Calculations on the (001) surface of LaPb (I41/amd) (22.1 Å film) with HSE06 yield an E_vac − EF of 2.87 eV.
With HSE06, we obtain for TiMnIrZn (F-43m, no. 216) a calculated band gap Eg of 0.00 eV.
With r²SCAN, we obtain for a substitutional Y impurity at the Ir site (Y_Ir) in IrSn (P-3m1, no. 164) (sublattice concentration 1/18) an average DOS within approximately ±0.4 eV of the Fermi level of 0.409 states/eV per atom.
Calculations on a substitutional Ca impurity at the La site (Ca_La) (19-fold site) in La2Ti2SiO9 (C2/m, no. 12) (sublattice concentration 1/4) with mBEEF yield a M_tot per cell of 1 μB and a maximum site-projected spin moment of 0.443 μB.
Calculations on a substitutional Rh impurity at the Ni site (Rh_Ni) in spinel Ni2GeO4 (sublattice concentration 1/8) with PBEsol+DMFT yield a maximum long-time d-shell magnetic moment in the paramagnetic phase of 1.884 μB and a largest instantaneous d-shell magnetic moment of 1.915 μB.
With HSE06, we obtain for a (010) slab of Pd6ZnIn5 (C2/m, no. 12) (slab thickness = 20.5 Å) a calculated band gap Eg of 0.00 eV.
With PBEsol, we obtain for the (001) surface of V4Al5 (I4/mmm) (7.1 Å film) an average DOS within approximately ±0.2 eV of the Fermi level of 0.803 states/eV per atom.
Calculations on Ir7Rh3 (C2/m, no. 12) with MACE-MPA-0 (machine-learned potential) yield a lowest zone-center optical phonon frequency (negative if imaginary) of 111.1 cm-1.
With MACE-MPA-0 (machine-learned potential), we obtain for Mn2Bi3 (R-3c) (remark: without LO-TO splitting) an ω_max(Γ) of 199 cm-1.
With r2SCAN+D3(BJ)-ATM, we obtain for a (100) slab of BaInSb (Pnma, no. 62) (slab thickness = 8.2 Å) an E_vac − EF of 3.41 eV.
Calculations on a (110) slab of IrNiCu2 (P4mm, no. 99) (slab thickness = 7.4 Å) with r2SCAN+rVV10 yield a surface energy γ of 2.63 J/m².
Calculations on LaPd2Rh2Hg (Imm2, no. 44) with HSE06 (remark: doubtful: it includes the strain energy of another functional's geometry) yield an E_form of -0.58 eV/atom.
With HSE06, we obtain for Sc5CuSe8 (F-43m) a hole eff. mass (directional harmonic avg.) of 0.652 m0.
Calculations on a substitutional Rh impurity at the Ge site (Rh_Ge) in monoclinic In2Ge2O7 (sublattice concentration 1/8) with LDA yield a calculated occupied-unoccupied gap of 0.264 eV.
Calculations on a (10-10) slab of LaNi3Si2 (P6_3/mmc, no. 194) (slab thickness = 10.2 Å) with PBEsol yield an E_vac − EF of 4.45 eV.
With LDA, we obtain for a substitutional Cr impurity at the vanadium site (Cr_V) in D022 VAl3 (20% Cr substitution) an average DOS within approximately ±0.4 eV of the Fermi level of 0.379 states/eV per atom, a spin polarization near the Fermi level of 13.99 %, a M_tot per cell of 0.554 μB and a maximum site-projected spin moment of 0.628 μB.